When the aqueous cleavage of the Si-Br bond of Si(SiH3)3-Br (a cluster model of silicon after a halogen's etch) by HF (4 further explicit waters, etchant at 1 mol/L, associative path) is calculated with LC-ωPBE-D3(BJ)/SMD//B3LYP-D4 (remark: this method missed its lab check; no saddle was found, so a constrained structure stands in for it), the Gibbs energy of the second transition state relative to the separated reactants (Si-Br breaks, 25 °C) is 3.4 kJ/mol.
We ran ωB97M-V/C-PCM//B3LYP-D4 on the aqueous cleavage of the Si-Ge bond of SiH2-Ge on an edge of a ten-atom cage cut from silicon and capped with H, as on a (100) face, with Si elsewhere (a cluster model of SiGe) by HF (3 further explicit waters, etchant at 1 mol/L, associative path) (remark: this method missed its lab check; no saddle was found, so a constrained structure stands in for it) and found that its Gibbs energy of the second transition state relative to the separated reactants (Si-Ge breaks, 25 °C) is 112.1 kJ/mol.
We ran ωB97M-V/C-PCM//B3LYP-D4 on the Si-Br cleavage reaction between the HF2⁻ anion and halogen-etched silicon in aqueous media (cluster model: Si(SiH3)3-Br) (6 further explicit waters, etchant at 1 mol/L, associative path) (remark: this method missed its lab check; no saddle was found, so a constrained structure stands in for it) and found that its Gibbs energy of the second transition state relative to the separated reactants (Si-Br breaks, 25 °C) is -21.3 kJ/mol.
We ran r2SCAN-D4/SMD//B3LYP-D4 on aqueous Si-Ge scission with F⁻ as the etching species (Si(GeH3)(SiH3)(OH)-GeH3 cluster for SiGe) (3 further explicit waters, etchant at 1 mol/L, associative path) (remark: this method missed its lab check; no saddle was found, so a constrained structure stands in for it) and found that its Gibbs energy of the second transition state relative to the separated reactants (Si-Ge breaks, 25 °C) is 41.8 kJ/mol.
We ran r2SCAN-D4/SMD//B3LYP-D4 on the aqueous cleavage of the In-P bond of In(OH)2(H2O)-PH2 (a cluster model of InP) by water (3 further explicit waters, in pure water, hydrolysis) (remark: this method missed its lab check; no saddle was found, so a constrained structure stands in for it; includes the metal's uptake of water; the metal may hold too few waters) and found that its Gibbs energy of the second transition state relative to the separated reactants (In-P breaks, 25 °C) is 28.9 kJ/mol.
When B-O bond cleavage in the borosilicate glass cluster model B(OH)F-OSi(OH)3 by two HF molecules in aqueous solution (3 further explicit waters, etchant at 1 mol/L, its parts already together, associative path) is calculated with r2SCAN-D4/SMD//B3LYP-D4 (remark: this method missed its lab check; no saddle was found, so a constrained structure stands in for it), the Gibbs energy of the second transition state relative to the separated reactants (B-O breaks and 3 H transfers, 25 °C) is 26.7 kJ/mol.
When the Si–Ge bond-breaking reaction in the etching of SiGe by aqueous OH⁻ with N(CH3)4⁺, modeled by the Si(GeH3)3-GeH3 cluster (3 further explicit waters, etchant at 1 mol/L, its parts already together, associative path) is calculated with ωB97M-V/C-PCM//B3LYP-D4 (remark: this method missed its lab check; no saddle was found, so a constrained structure stands in for it), the Gibbs energy of the second transition state relative to the separated reactants (Si-Ge breaks, 25 °C) is 42.1 kJ/mol.
We ran ωB97M-V/C-PCM//B3LYP-D4 on the aqueous oxidation of the Si-Sb bond of SiH2(OH)-SbH2 (a cluster model of antimony-doped silicon) by H2O2 with HCl (3 further explicit waters, etchant at 1 mol/L, its parts already together, multistep oxidation) (remark: this method missed its lab check; probably too high, as this functional overestimates saddles with a long O-O bond) and found that its Gibbs energy of the second transition state relative to the separated reactants (Sb-O forms, Si-Sb breaks, O-O breaks and 3 H transfers, 25 °C) is 95.6 kJ/mol.
When the aqueous In–P oxidation reaction between H2O2 and the InCl2(H2O)–PH2 molecular cluster model of InP (3 further explicit waters, etchant at 1 mol/L, multistep oxidation) is calculated with PBE0-D3(BJ)/SMD//B3LYP-D4 (remark: this method missed its lab check; includes the metal's uptake of water; the metal may hold too few waters), the Gibbs energy of the second transition state relative to the separated reactants (In-O forms and H transfer, 25 °C) is 72.6 kJ/mol.
When the aqueous cleavage of the Mo-O bond of MoO2(OH)-OMoO2OH (a cluster model of MoO3) by oxalic acid (3 further explicit waters, etchant at 1 mol/L, a path on which the metal first binds the new group) is calculated with r2SCAN-D4/SMD//B3LYP-D4 (remark: this method missed its lab check; no saddle was found, so a constrained structure stands in for it; includes the metal's uptake of water; the metal may hold too few waters; forms with a further bridge, which can be much lower, were left out), the Gibbs energy of the second transition state relative to the separated reactants (Mo-O forms, 25 °C) is 16.2 kJ/mol.
We ran PBE0-D3(BJ)/SMD//B3LYP-D4 on the aqueous cleavage of the Ge-O bond of GeH(SiH3)2-OH (a cluster model of SiGe) by H3PO4 (3 further explicit waters, etchant at 1 mol/L, associative path) (remark: this method missed its lab check; no saddle was found, so a constrained structure stands in for it) and found that its Gibbs energy of the second transition state relative to the separated reactants (Ge-O breaks, 25 °C) is 13.9 kJ/mol.